DFT results

Q: What does PBEsol give for Li1 P1 Sr1(11-20) surface [P-6m2] (6.4 Å film)?
A: The electron affinity χ is 3.1 eV.

Task: estimate the r²SCAN+D3(BJ) result for La1 Rb1 Se2(11-20) surface [R-3m] (8.8 Å film).
Answer: electron affinity χ 1.9 eV

Q: What does PBEsol+D3(BJ) give for Cd2 Hg2 S1 Te3(11-20) surface [R3m] (9.0 Å film)?
A: The electron affinity χ is 4.0 eV.

Q: What does PBEsol give for a sheet of TaWReS6?
A: The electron affinity χ is 4.4 eV.

Task: estimate the PBEsol result for ordered Mg0.4Zn0.6Te(100) surface [I-4m2] (8.8 Å film).
Answer: electron affinity χ 3.5 eV

Q: What does r²SCAN+SOC give for Sb substituting for Nb in a sheet of NbOBr2 (1 in 8)?
A: The electron affinity χ is 5.1 eV.

Task: estimate the vdW-DF-C09 result for As2 Au1 Ba2 Cu1(11-20) surface [P-6m2] (11.0 Å film).
Answer: electron affinity χ 3.0 eV

Q: What does r²SCAN+D3(BJ) give for a 2D form of As1 Cu1 F5 [C2/c] (2 layers) (remark: not the ground state)?
A: The electron affinity χ is 6.9 eV.

Task: estimate the HSE06 result for As1 In3 P2(100) surface [C2] (6.3 Å film).
Answer: electron affinity χ 4.3 eV

Task: estimate the HSE06 result for Ba1 In2 Te4(101) surface [P4/nbm] (8.1 Å film).
Answer: electron affinity χ 3.8 eV

Task: estimate the r2SCAN result for In1 Sb2 Se1(010) surface [P-1] (13.9 Å film).
Answer: electron affinity χ 3.9 eV

Task: estimate the r²SCAN+D3(BJ) result for a 2D form of Br6 Mg2 Ni1 [C2/m] (2 layers).
Answer: electron affinity χ 4.9 eV

Q: What does PBEsol give for the (100) surface of K2PtH4 [P42/mnm] (13.9 Å film)?
A: The electron affinity χ is 1.8 eV.

Task: estimate the HSE06 result for Cs2 Sb1 Tl1(100) surface [Imm2] (13.8 Å film).
Answer: electron affinity χ 1.4 eV

Q: What does PBEsol give for the (010) surface of Ca2ScSbO6 [P21/c] (5.6 Å film)?
A: The electron affinity χ is 3.1 eV.

Q: What does r2SCAN give for a 2D form of ordered HfSe1.2Te0.8?
A: The electron affinity χ is 4.8 eV.

Task: estimate the rev-vdW-DF2 result for a 2D form of ordered InTe0.5Se0.5 [P-3m1] (1 layer) (remark: doubtful).
Answer: electron affinity χ 4.5 eV

Task: estimate the rev-vdW-DF2 result for a 2D form of Pt1 S2 [P63mc] (4 layers) (remark: doubtful).
Answer: electron affinity χ 5.3 eV

Task: estimate the PBEsol result for the neutral V_Br defect in a sheet of Br1 H3 O1 (35-atom cell) (remark: doubtful).
Answer: electron affinity χ 3.3 eV

Q: What does PBEsol give for Cd1 Mg1 Se4 Zn2(010) surface [Cm] (10.3 Å film)?
A: The electron affinity χ is 4.0 eV.

Q: What does r2SCAN give for Cu1 K1 Te1(11-20) surface [P63/mmc] (4.4 Å film)?
A: The electron affinity χ is 1.7 eV.

Q: What does vdW-DF-cx give for As2 Mg2 Sr1(11-20) surface [P-3m1] (8.8 Å film)?
A: The electron affinity χ is 2.7 eV.

Q: What does r2SCAN give for the (010) surface of Cu2GeS3 [Fdd2] (16.7 Å film)?
A: The electron affinity χ is 4.5 eV.

Q: What does TASK give for a sheet of Na2UI6 [R-3] (2 layers)?
A: The electron affinity χ is 5.3 eV.

Q: What does HSE06 give for S1 Sc2 Si1(11-20) surface [R-3m] (3.7 Å film) (remark: doubtful: this k-mesh is coarse for a metal)?
A: The electron affinity χ is 3.7 eV.

Q: What does r²SCAN+D3(BJ)-ATM give for Cd2 Hg1 S5 Zn2(010) surface [Cm] (7.9 Å film)?
A: The electron affinity χ is 4.2 eV.

Q: What does r²SCAN+D3(BJ) give for a 2D form of Cl1 Sb1 Se1 [R-3m] (1 layer) (remark: doubtful)?
A: The electron affinity χ is 5.2 eV.

Task: estimate the r2SCAN result for a sheet of N2S3Cl2 (remark: doubtful).
Answer: electron affinity χ 4.5 eV

Q: What does GAM give for a 2D form of In1 Si1 Te3 [P-31m] (2 layers)?
A: The electron affinity χ is 4.3 eV.

Task: estimate the WC result for a 2D form of Hf1 S2.
Answer: electron affinity χ 5.2 eV

Q: What does HSE06+D3 give for a 2D form of Ge1 S1 Se7 Sn3 [Cm] (2 layers) (remark: doubtful)?
A: The electron affinity χ is 5.2 eV.

Task: estimate the vdW-DF3-opt1 result for the (010) surface of SrMgZn2F8 [Cmmm] (10.6 Å film).
Answer: electron affinity χ 3.5 eV